First-principles data

r2SCAN meta-GGA gives MnSnS4 in P2/m (remark: doubtful: it includes the strain energy of another functional's geometry) a formation energy of -0.6 eV atom⁻¹.
PET-MAD-S 1.6 (machine-learned potential) predicts that thortveitite-type Lu$_{2}$Si$_{2}$O$_{7}$ (under biaxial strain of -1.5% in the (100) plane) has a strain energy per atom of 3.534 meV per atom and an avg. in-plane stress (+ = tension) of -3.078 GPa.
r2SCAN meta-GGA predicts that NaLi2AgI4 in I-42m (-4.5% uniaxial strain along [110], other dimensions held) has a computed smallest direct gap of 3.653 eV.
HSE06+D3(BJ) predicts that As8 Ge7 Se8 Sn1 in P2, monoclinic has a computed band gap of 2.3 eV.